Computed values

## zinc-blende Si0.5Ge0.5 (F-43m), Si monovacancy, ordered-alloy cell, N↑ − N↓ equivalent to 1 μB with defect charge +1 and 0 μB with defect charge 0
HSE06 + one-dimensional multiphonon theory results
remark: the spin is unsure; a lower electronic state was found; such values missed their lab check badly, and real capture can be far faster
hole capture cross section by direct multiphonon emission at 450 K for the defect in charge state 0: 2.7e-14 cm²